{"formula": "MgRh5Zn4", "sg": "P4/mmm, #123", "case": "Al at the Zn position (site 2 of 2), substituted fraction x = 1/16", "xc": "hybrid DFT (HSE06)", "remark": "doubtful: it includes the strain energy of another functional's geometry", "substitution energy [eV]": -1.97}
{"formula": "(0 0 1) ScSnTe surface", "sg": "P4/nmm, #129", "case": "8.8 Å slab", "xc": "r2SCAN+SOC", "calculated band gap [eV]": 0.00}